Simulation summary

With PET-OMAD-S (machine-learned potential), we obtain for tetragonal Pt2CuZn (I4/mmm, No. 139) a compression modulus of 195 GPa.
With r2SCAN meta-GGA, we obtain for Rb3Al2GaBi3H3 (R3) a mass per unit volume of 4.975 g/cc, an average nearest-neighbor distance of 2.209 Å, a unit cell dimension a of 7.837 Å, a c-axis length of 19.02 Å, a mean nearest-neighbour distance of Ga of 1.632 Å and a mean nearest-neighbour distance of Al of 1.650 Å.
Calculations on TiSiO4 (Pnc2) with DFT (PBEsol) (remark: without LO-TO splitting) yield a highest optical phonon frequency at Γ of 853 cm^-1.
With PET-OMAD-S (machine-learned potential), we obtain for Hf2Si (I4/mcm) (+2.4% biaxial strain in the (001) plane, other dimensions held) (remark: without LO-TO splitting) a highest optical phonon frequency at Γ of 312 cm^-1.
Calculations on hexagonal MgYAl (P63/mmc, No. 194) with LAK yield a density of states within about 0.2 eV of the Fermi energy of 0.612 states/eV per atom.
With LAK, we obtain for Pb3Sn3S4Se2 (P3m1) (+1% uniaxial strain along [0001]) (remark: doubtful: it relaxed to a cell whose proportions differ from the given one's by over 8%) an average volume per atom of 30.0 Å³ per atom.
Calculations on monoclinic Ba3Sr3S2Se4 (Cm, No. 8) with MACE-MPA-0+D3(BJ) (machine-learned potential) yield an enthalpy of formation of -2.14 eV per atom.
Calculations on orthorhombic ZnAg3 (Pmmm, No. 47) (lattice fixed to that of MgAg3) with DFT (PBEsol) yield a density of states within about 0.2 eV of the Fermi energy of 0.296 states/eV per atom, a mean Fermi velocity ⟨vF⟩ of 11.08 10⁵ m/s, a directionally averaged bare plasma frequency of 8.733 eV and a direction-averaged ρλ of 8.630 10⁻¹⁶ Ω m².
With PET-OMat-S (machine-learned potential), we obtain for trigonal Ta3TiW2C3 (P3m1, No. 156) (remark: doubtful: the cell is unstable against strain in DFT) a stiffness matrix element C44 of 90.12 GPa, a Poisson's ratio (Hill) of 0.287, a polycrystalline longitudinal sound velocity of 5.359 km s⁻¹, a S-wave velocity of the polycrystalline material of 2.930 km s⁻¹ and a Debye temperature derived from elastic moduli of 410.0 K.
With r2SCAN-L, we obtain for tetragonal ScZrSi2As2 (P4mm, No. 99) an average volume per atom of 18.3 Å³ per atom.
Calculations on chalcopyrite-type CuPN2 (-3.6% strain applied along the [001] axis) with DFT (PBEsol) (remark: without LO-TO splitting) yield a highest optical phonon frequency at Γ of 997 cm^-1.
Calculations on tetragonal InAl2As3 (I-4m2, No. 119) with r2SCAN meta-GGA yield a mass per unit volume of 4.430 g/cc, an average nearest-neighbor distance of 2.493 Å, a unit cell dimension a of 4.109 Å, a c-axis length of 17.47 Å and a mean distance between the arsenic site and the 4 closest atoms of 2.520 Å.
With SevenNet-l3i5 (machine-learned potential), we obtain for hexagonal SrPdCd (P-6m2, No. 187) an enthalpy of formation of -0.53 eV per atom.
Calculations on cubic NbNi2 (Fd-3m, No. 227) with DFT-LDA yield an average volume per atom of 12.3 Å³ per atom.
Calculations on orthorhombic Y2Pd4AlGa3 (Amm2, No. 38) with r2SCAN+rVV10 yield a density of states within about 0.2 eV of the Fermi energy of 0.624 states/eV per atom.
Calculations on VWCN (P3m1) (+0.8% uniaxial strain along [11-20]) with PBEsol+DMFT yield a max. long-lived d moment (PM state) of 0.093 μ_B, a maximum equal-time d-shell moment of 1.731 μ_B and a quasiparticle mass enhancement 1/Z of 1.189.